crystal	space group	system	functional	result
B2 zirconium cobalt	Pm-3m	(211) surface	DFT-r2SCAN	specific surface energy 2.18 J m⁻²
Li4RhH5	I4/m	(310) surface	DFT-r2SCAN	specific surface energy 0.53 J m⁻²
thallium(I) orthovanadate (Tl3VO4)	P63	-	DFT-r2SCAN	heat of formation -1.69 eV/atom
Ti3Cu2ZnGa6	Cmmm	-	RPBE	RPBE-calculated hydrogen adsorption energy ΔE_H* -0.31 eV
WReBe3Si	P63mc	(21-30) surface	DFT-r2SCAN	workfunction 4.90 eV
Mg2BeAsBrCl2	P-3m1	-	DFT-HSE06	theoretical band gap 2.02 eV
TiNb4S4	R-3m	-	DFT-r2SCAN	ρ 6.39 g/cc; energy relative to the most stable decomposition products 81 meV/atom; energy of cohesion 5.76 eV/atom; DOS at the Fermi level 0.68 per eV per atom
cesium tantalate (CsTaO3)	C2/m	-	r2SCAN+rVV10	ρ 6.88 g/cc; energy relative to the most stable decomposition products 3 meV/atom; energy of cohesion 6.43 eV/atom
cubic cadmium peroxide	-	-	r2SCANh	heat of formation -0.66 eV/atom
ordered RbTe0.5Se1.5	P213	-	r2SCAN+rVV10	compression modulus 10 GPa
Y6Si3N10	R-3c	-	DFT-r2SCAN	atomic volume 15.1 Å^3/atom
Ca3PbSnAs2Se2	P-3m1	-	r2SCAN+rVV10	heat of formation -1.39 eV/atom
ordered PtGa0.5Al0.5	P21	(100) surface	r2SCAN+rVV10	specific surface energy 1.59 J m⁻²
SrZn2N2	P-3m1	-	DFT-HSE06	heat of formation -0.29 eV/atom
Ti6Co7Al16	Fm-3m	-	DFT-r2SCAN	ρ 4.71 g/cc; energy relative to the most stable decomposition products 23 meV/atom; energy of cohesion 4.58 eV/atom; DOS at the Fermi level 0.62 per eV per atom
K24Ir8O33	Amm2	Va_{O}^0 center, O-rich	DFT-r2SCAN	defect formation energy 0.58 eV
ordered Ba0.2Sr0.8O	C2/m	-	r2SCAN+rVV10	compression modulus 91 GPa
AlBN2	Pna21	-	DFT-HSE06	theoretical minimum vertical gap between the valence and conduction bands 6.55 eV
Y8PdIn7O24	P-1	-	r2SCANh	theoretical fundamental gap including spin–orbit effects 2.20 eV; ρ 6.53 g/cc; energy relative to the most stable decomposition products 56 meV/atom
TlGa3O6	Pna21	-	DFT-r2SCAN	compression modulus 150 GPa
full-Heusler Fe2TiGe	Fm-3m	-	TASK	theoretical E_g,dir^TASK − E_g,fund^TASK 0.04 eV
LaLu(BO3)2	P21/m	-	DFT-r2SCAN	ρ 6.14 g/cc; energy relative to the most stable decomposition products 50 meV/atom; energy of cohesion 7.06 eV/atom
GeSi14C15	Cm	B on C's site	the study of a defect (r2SCAN+rVV10, along one configuration coordinate)	acceptor-related photoluminescence bandwidth (room temperature) 0.34 eV; HR factor of the defect 2.4
Mg5PtV12O36	P-1	(20-1) surface	DFT-r2SCAN	specific surface energy 0.93 J m⁻²